Calculated properties

| Formula | System | Method | Remark | Result |
|---|---|---|---|---|
| a-InGaZnO₄ at a low density of 5.53 g/cm³ | O atom (bonded to 1 In and 2 Ga; 1.68 Å from the defect) at interstitial H (charge +1; as a hydroxyl; nearest metals Ga at 2.4 Å, Ga at 2.5 Å, In at 2.7 Å, Ga at 2.8 Å and In at 3.5 Å) | LAK on r²SCAN geometries | such values missed their lab check; a learned potential made the glass | quadrupole coupling C_Q of ¹⁷O -3.05 MHz |
| amorphous mixed oxide of indium, gallium and zinc in the atomic proportions 2:2:1 | O atom (bonded to 3 In and 1 Zn; 3.04 Å from the defect) at interstitial H (charge -1; as H on metal; nearest metals In at 1.9 Å, In at 2.0 Å, Ga at 2.6 Å, Ga at 3.1 Å and In at 3.1 Å) | HSE06 on r²SCAN geometries | such values missed their lab check; a learned potential made the glass; usually not the lowest form at this charge | quadrupole coupling C_Q of ¹⁷O 2.21 MHz |
| amorphous In-Ga-Zn oxide (In:Ga:Zn = 3:1:2) | O atom (bonded to 2 In and 2 Zn at 1.92 to 2.23 Å), defect-free, quenched sample 2 | r²SCAN with semicore states | such values missed their lab check; a learned potential made the glass | quadrupole coupling C_Q of ¹⁷O -1.78 MHz |
| amorphous mixed oxide of indium, gallium and zinc in the atomic proportions 1:4:1 | O atom (bonded to 2 In and 1 Ga at 1.85 to 2.14 Å), defect-free, quenched sample 2 | r²SCAN | such values missed their lab check; a learned potential made the glass | quadrupole coupling C_Q of ¹⁷O 5.24 MHz; field-gradient asymmetry η 0.41 |
| amorphous mixed oxide of indium, gallium and zinc in the atomic proportions 1:1:4 | O atom (bonded to 2 Ga and 1 Zn at 1.86 to 1.89 Å), defect-free, quenched sample 3 | HSE06 on r²SCAN geometries | such values missed their lab check; a learned potential made the glass | quadrupole coupling C_Q of ¹⁷O 5.73 MHz |
| amorphous mixed oxide of indium, gallium and zinc in the atomic proportions 1:2:1 | O atom (bonded to 1 In and 2 Ga; 3.63 Å from the defect) at interstitial H (charge +1; as a hydroxyl; nearest metals Ga at 2.3 Å, Zn at 2.4 Å, Ga at 2.5 Å, Zn at 2.7 Å and Ga at 2.9 Å) | HSE06 on r²SCAN geometries | such values missed their lab check; a learned potential made the glass | quadrupole coupling C_Q of ¹⁷O 6.98 MHz |
| amorphous GaZnO_x (Ga/Zn = 1/1) | O atom (bonded to 2 Ga and 2 Zn; 3.93 Å from the defect) at interstitial H (charge -1; as a hydroxyl; nearest metals Zn at 2.5 Å, Ga at 2.6 Å, Zn at 2.6 Å, Zn at 2.6 Å and Zn at 2.6 Å) | HSE06 on r²SCAN geometries | such values missed their lab check; a learned potential made the glass; it may ionize in a larger cell; metals trap two of the electrons, and in HSE06 such forms are almost never as stable as charge +1; includes a lasting rearrangement of the glass | quadrupole coupling C_Q of ¹⁷O 3.28 MHz |
| amorphous mixed oxide of indium, gallium and zinc in the atomic proportions 1:3:6 | O atom (bonded to 1 In, 1 Ga and 1 Zn at 1.78 to 2.08 Å), defect-free, quenched sample 2 | r²SCAN | such values missed their lab check; a learned potential made the glass | quadrupole coupling C_Q of ¹⁷O 5.30 MHz; field-gradient asymmetry η 0.31 |
| amorphous GaZnO_x (Ga/Zn = 1/2) | O atom (bonded to 1 Ga and 3 Zn; to 1 Ga and 2 Zn without the defect; 3.94 Å from the defect) at an O vacancy (charge +2; the missing O was bonded to 4 Zn; nearest metals Zn at 2.1 Å, Zn at 2.4 Å, Zn at 2.5 Å, Zn at 2.9 Å and Ga at 3.0 Å) | HSE06 on r²SCAN geometries | such values missed their lab check; a learned potential made the glass; includes a lasting rearrangement of the glass | quadrupole coupling C_Q of ¹⁷O -2.79 MHz |
| amorphous mixed oxide of indium, gallium and zinc in the atomic proportions 2:1:1 | O atom (bonded to 3 In and 1 Ga; to 2 In, 1 Ga and 1 Zn without the defect; 3.74 Å from the defect) at an O vacancy holding one H (charge -1; as H on metal; the missing O was bonded to 1 In, 1 Ga and 1 Zn; nearest metals Zn at 1.9 Å, In at 2.2 Å, Ga at 2.4 Å, Ga at 3.0 Å and Ga at 3.4 Å) | r²SCAN | such values missed their lab check; a learned potential made the glass; metals trap two of the electrons, and in HSE06 such forms are almost never as stable as charge +1; includes a lasting rearrangement of the glass | quadrupole coupling C_Q of ¹⁷O 4.50 MHz; field-gradient asymmetry η 0.60 |
| amorphous mixed oxide of indium, gallium and zinc in the atomic proportions 5:1:6 | O atom (bonded to 1 In and 3 Zn; 3.89 Å from the defect) at an O vacancy (charge +2; the missing O was bonded to 1 In, 1 Ga and 2 Zn; nearest metals In at 2.2 Å, Zn at 2.6 Å, Zn at 2.8 Å, Ga at 2.9 Å and Zn at 3.0 Å) | LAK on r²SCAN geometries | such values missed their lab check; a learned potential made the glass; the structure isn't a minimum in HSE06 | quadrupole coupling C_Q of ¹⁷O -5.14 MHz |
| amorphous mixed oxide of indium, gallium and zinc in the atomic proportions 4:1:1 | O atom (bonded to 3 In; 1.74 Å from the defect) at interstitial H (charge +1; as a hydroxyl; nearest metals In at 2.6 Å, In at 2.6 Å, In at 2.7 Å, In at 3.2 Å and In at 3.5 Å) | HSE06 on r²SCAN geometries | such values missed their lab check; a learned potential made the glass; the structure isn't a minimum in HSE06; the sign means little, as η is near 1 | quadrupole coupling C_Q of ¹⁷O -4.15 MHz |
| amorphous mixed oxide of indium, gallium and zinc in the atomic proportions 2:1:2 | O atom (bonded to 2 In, 1 Ga and 1 Zn; to 1 In, 1 Ga and 1 Zn without the defect; 2.69 Å from the defect) at an O vacancy holding two H (charge 0; as two H on metals; the missing O was bonded to 1 In, 1 Ga and 2 Zn; nearest metals Zn at 2.0 Å, Zn at 2.0 Å, Ga at 2.5 Å, In at 2.8 Å and Zn at 3.1 Å) | LAK on r²SCAN geometries | such values missed their lab check; a learned potential made the glass; includes a lasting rearrangement of the glass | quadrupole coupling C_Q of ¹⁷O -3.43 MHz |
| amorphous In-Zn oxide (In:Zn = 5:1) | O atom (bonded to 4 In; 3.04 Å from the defect) at an O vacancy (charge +2; the missing O was bonded to 4 In; nearest metals In at 2.1 Å, In at 2.2 Å, In at 2.4 Å, In at 2.8 Å and In at 3.6 Å) | LAK on r²SCAN geometries | such values missed their lab check; a learned potential made the glass | quadrupole coupling C_Q of ¹⁷O -2.02 MHz |
| amorphous In-Ga-Zn oxide (In:Ga:Zn = 10:1:1) | O atom (bonded to 2 In and 2 Zn at 1.89 to 2.23 Å), defect-free, quenched sample 3 | LAK on r²SCAN geometries | such values missed their lab check; a learned potential made the glass | quadrupole coupling C_Q of ¹⁷O -1.05 MHz |
| amorphous InZnO_x (In/Zn = 1/1) | O atom (bonded to 1 In and 3 Zn; 3.48 Å from the defect) at interstitial H (charge -1; as a hydroxyl; nearest metals Zn at 2.5 Å, Zn at 2.6 Å, Zn at 2.7 Å, In at 2.8 Å and Zn at 3.0 Å) | r²SCAN | such values missed their lab check; a learned potential made the glass; it may ionize in a larger cell; metals trap two of the electrons, and in HSE06 such forms are almost never as stable as charge +1; includes a lasting rearrangement of the glass | quadrupole coupling C_Q of ¹⁷O -2.07 MHz; field-gradient asymmetry η 0.44 |
| amorphous mixed oxide of indium, gallium and zinc in the atomic proportions 1:1:2 | O atom (neighbours Zn at 1.92 Å (which has 4 O), Zn at 2.01 Å (3 O), Zn at 2.07 Å (4 O), Zn at 2.13 Å (4 O); 2.49 Å from the defect) at an O vacancy (charge 0; the missing O was bonded to 1 In and 3 Zn; nearest metals In at 1.6 Å, Zn at 1.8 Å, Zn at 2.3 Å, Zn at 2.4 Å and Ga at 3.6 Å) | LAK on r²SCAN geometries | such values missed their lab check; a learned potential made the glass; the sign means little, as η is near 1 | quadrupole coupling C_Q of ¹⁷O 1.60 MHz; field-gradient asymmetry η 0.94 |
| amorphous InGaO_x (In/Ga = 3/1) | O atom (bonded to 4 In; 2.77 Å from the defect) at an O vacancy (charge 0; the missing O was bonded to 3 In; nearest metals In at 1.7 Å, In at 2.0 Å, In at 2.1 Å, In at 3.7 Å and In at 3.7 Å) | HSE06 on r²SCAN geometries | such values missed their lab check; a learned potential made the glass; the structure isn't a minimum in HSE06; it may ionize in a larger cell | quadrupole coupling C_Q of ¹⁷O -2.94 MHz |
| amorphous In₂O₃ (a-In₂O₃) | O atom (bonded to 4 In; 3.26 Å from the defect) at an O vacancy holding two H (charge +2; as one H on metal and a hydroxyl; the missing O was bonded to 4 In; nearest metals In at 1.9 Å, In at 2.2 Å, In at 2.3 Å, In at 2.5 Å and In at 3.7 Å) | LAK on r²SCAN geometries | such values missed their lab check; a learned potential made the glass | quadrupole coupling C_Q of ¹⁷O -2.64 MHz |
| amorphous InZnO_x (In/Zn = 1/2) | O atom (bonded to 1 In and 3 Zn at 1.99 to 2.20 Å), defect-free, quenched sample 2 | HSE06 on r²SCAN geometries | such values missed their lab check; a learned potential made the glass | quadrupole coupling C_Q of ¹⁷O -3.52 MHz |
| amorphous Ga₂O₃ (a-Ga₂O₃) | O atom (bonded to 3 Ga; 3.10 Å from the defect) at an O vacancy (charge 0; the missing O was bonded to 3 Ga; nearest metals Ga at 1.5 Å, Ga at 1.7 Å, Ga at 2.2 Å, Ga at 3.3 Å and Ga at 3.5 Å) | LAK on r²SCAN geometries | such values missed their lab check; a learned potential made the glass | quadrupole coupling C_Q of ¹⁷O 5.35 MHz |
| amorphous mixed oxide of indium, gallium and zinc in the atomic proportions 3:1:1 | O atom (bonded to 4 In; 3.59 Å from the defect) at an O vacancy (charge +2; the missing O was bonded to 2 In and 2 Zn; nearest metals In at 2.2 Å, In at 2.3 Å, Zn at 2.4 Å, Zn at 2.8 Å and Zn at 3.0 Å) | HSE06 on r²SCAN geometries | such values missed their lab check; a learned potential made the glass | quadrupole coupling C_Q of ¹⁷O 1.64 MHz |
| amorphous In-Zn oxide (In:Zn = 1:3) | O atom (bonded to 1 In and 3 Zn; 3.06 Å from the defect) at interstitial H (charge +1; as a hydroxyl; nearest metals Zn at 2.4 Å, Zn at 2.4 Å, Zn at 2.5 Å, Zn at 2.9 Å and Zn at 2.9 Å) | HSE06 on r²SCAN geometries | such values missed their lab check; a learned potential made the glass | quadrupole coupling C_Q of ¹⁷O 1.18 MHz |
| amorphous mixed oxide of indium, gallium and zinc in the atomic proportions 2:1:3 | O atom (bonded to 2 In and 2 Zn; to 1 In and 3 Zn without the defect; 3.40 Å from the defect) at interstitial H (charge -1; as H on metal; nearest metals Zn at 1.6 Å, Zn at 1.9 Å, Zn at 2.1 Å, Zn at 2.3 Å and Zn at 3.0 Å) | HSE06 on r²SCAN geometries | such values missed their lab check; a learned potential made the glass; usually not the lowest form at this charge | quadrupole coupling C_Q of ¹⁷O 1.96 MHz |